Computed values

[transition-state theory on RPBE//r2SCAN+rVV10] (101) surface of α-cristobalite SiO2 with 4.9 Q³ silanols per nm², reaction O-Sc(C5H5)2* + H2O → O-Sc(C5H5)(OH)* + CpH (co-reactant's ligand exchange; following O-H* + ScCp3 → O-Sc(C5H5)2* + CpH; the grafted Sc is bonded to one O and one OH of the surface), simulation box cross-sectional area: 1.63 nm2 (remark: r2SCAN+rVV10 missed its lab check on barriers): log10 of the rate of crossing the barrier in s⁻¹ (from the gas at 1 Torr, per free site, 300 °C) = 2.1, log10 of the rate of crossing the barrier in s⁻¹ (from the gas at 1 Torr, per free site, 400 °C) = 2.1, log10 of the rate constant of crossing the barrier in s⁻¹ (from the adsorbed state, 100 °C) = 1.1, log10 of the rate constant of crossing the barrier in s⁻¹ (from the adsorbed state, 200 °C) = 3.3, log10 of the rate constant of crossing the barrier in s⁻¹ (from the adsorbed state, 300 °C) = 4.8, log10 of the rate constant of crossing the barrier in s⁻¹ (from the adsorbed state, 400 °C) = 5.8
[transition-state theory on RPBE//r2SCAN+rVV10] fluorinated α-Al2O3(0001) with 10.2 F/nm², ligand transfer F* + GaCl3 → Cl* + GaFCl2, which hands Cl to a top Al atom (originally bonded to 2 O and 2 F), periodic surface cell, 1.37 nm² in area (remark: r2SCAN+rVV10 missed its lab check on barriers; a higher saddle may lie on the way; the starting site has a lower form): log10 of the rate of crossing the barrier in s⁻¹ (from the gas at 1 Torr, per free site, 150 °C) = -7.8, log10 of the rate of crossing the barrier in s⁻¹ (from the gas at 1 Torr, per free site, 250 °C) = -6.2, log10 of the rate of crossing the barrier in s⁻¹ (from the gas at 1 Torr, per free site, 350 °C) = -5.1, log10 of the rate constant of crossing the barrier in s⁻¹ (from the adsorbed state, 150 °C) = 3.3
[transition-state theory on ωB97M-V//r2SCAN+rVV10] Ge(100)-(2×1) with each dimer carrying SH on one atom and H on the other, SH always on the same side of the row, reaction S-H* + AlMe3 → S-AlMe2* + CH4 (first ligand exchange), slab model with a 1.28 nm² lateral cell (remark: r2SCAN+rVV10 missed its lab check on barriers): log10 of the rate of crossing the barrier in s⁻¹ (from the gas at 1 Torr, per free site, 100 °C) = -0.1, log10 of the rate of crossing the barrier in s⁻¹ (from the gas at 1 Torr, per free site, 200 °C) = -0.3, log10 of the rate of crossing the barrier in s⁻¹ (from the gas at 1 Torr, per free site, 300 °C) = -0.3, log10 of the rate of crossing the barrier in s⁻¹ (from the gas at 1 Torr, per free site, 400 °C) = -0.3, log10 of the rate constant of crossing the barrier in s⁻¹ (from the adsorbed state, 100 °C) = 3.2, log10 of the rate constant of crossing the barrier in s⁻¹ (from the adsorbed state, 200 °C) = 5.2
[transition-state theory on rev-vdW-DF2//r2SCAN+rVV10] hydrogen-passivated silicon (111) surface, reaction CH3(g) + H* → CH4(g) (abstraction by a radical) at a surface Si atom, slab model with a 1.15 nm² lateral cell (remark: r2SCAN+rVV10 missed its lab check on barriers): log10 of the rate of crossing the barrier in s⁻¹ (from the gas at 1 Torr, per free site, 400 °C) = 4.6, log10 of the rate of crossing the barrier in s⁻¹ (from the gas at 1 Torr, per free site, 600 °C) = 4.6, log10 of the rate of crossing the barrier in s⁻¹ (from the gas at 1 Torr, per free site, 800 °C) = 4.6, log10 of the rate of crossing the barrier in s⁻¹ (from the gas at 1 Torr, per free site, 1000 °C) = 4.6
[transition-state theory on HSE06-D3(BJ)//r2SCAN+rVV10] Si3N4(0001) (β phase) covered by NH2 at 6.0 per nm² and NH at 6.0 per nm², etch step (*N)2SiF2 + HF(g) → (*N)SiF3 + *NH (HF breaking the Si-N back bond; once the site has reacted with 1 HF; the site also has a dative bond to *NH2), periodic surface cell, 1.50 nm² in area (remark: r2SCAN+rVV10 missed its lab check on barriers; a higher saddle may lie on the way): log10 of the rate of crossing the barrier in s⁻¹ (from the gas at 1 Torr, per free site, 250 °C) = -1.9, log10 of the rate of crossing the barrier in s⁻¹ (from the gas at 1 Torr, per free site, 600 °C) = -0.1, log10 of the rate constant of crossing the barrier in s⁻¹ (from the adsorbed state, 25 °C) = -8.6, log10 of the rate constant of crossing the barrier in s⁻¹ (from the adsorbed state, 250 °C) = 0.5, log10 of the rate constant of crossing the barrier in s⁻¹ (from the adsorbed state, 600 °C) = 5.3
[transition-state theory on HSE06-D3(BJ)//r2SCAN+rVV10] (100)-oriented Si0.5Ge0.5 with a 2×1 surface whose dimer atoms each carry one H, etch step (*Ge)(*Si)(*SiH)GeH + HCl(g) → (*Ge)(*Si)GeHCl + *SiH2 (HCl breaking the Ge-Si dimer bond), initial Ge coordination: H 1.54, Si 2.40, Si 2.46, Ge 2.44 Å, 2.46 Å bond broken, cell area 1.22 nm² (remark: r2SCAN+rVV10 missed its lab check on barriers; a lower path may exist; one random arrangement of the alloy): log10 of the rate of crossing the barrier in s⁻¹ (from the gas at 1 Torr, per free site, 25 °C) = -19.0, log10 of the rate of crossing the barrier in s⁻¹ (from the gas at 1 Torr, per free site, 250 °C) = -9.5, log10 of the rate of crossing the barrier in s⁻¹ (from the gas at 1 Torr, per free site, 600 °C) = -4.3, log10 of the rate constant of crossing the barrier in s⁻¹ (from the adsorbed state, 25 °C) = -13.9, log10 of the rate constant of crossing the barrier in s⁻¹ (from the adsorbed state, 250 °C) = -2.8